α-cristobalite SiO2(101) surface with 4.9 single silanol groups per nm², Sc atom (bonded to 11 C, and to O of the surface) of intact adsorbed ScCp3, adsorbed at a surface density of 0.61 × 10¹⁴ per cm² | r2SCAN ΔSCF on r2SCAN+rVV10 geometries (remark: not checked against measurements; partly dissociated, with a bond stretched by over 18%; less sure for a transition metal in a compound) | core-level Sc 2p3/2 binding-energy shift (relative to Sc bonded to 15 C in gaseous ScCp3) -0.70 eV | initial-state part of the Sc 2p3/2 shift (relative to Sc bonded to 15 C in gaseous ScCp3) -0.18 eV | final-state (screening) part of the Sc 2p3/2 shift (relative to Sc bonded to 15 C in gaseous ScCp3) -0.52 eV